Calculated properties

formula & method & thermal expansion along c at 300 K by a learned potential [10⁻⁶/K] & observed \\
\hline
T′-phase CuLa$_{2}$O$_{4}$ & a learned potential, quasi-harmonic to first order, on a structure that the potential relaxed and DFT didn't & 12.2 & CuLa2O4 (Cmce): linear thermal expansion coefficient = 13.8 10⁻⁶/K (293 to 1273 K, mean value) \\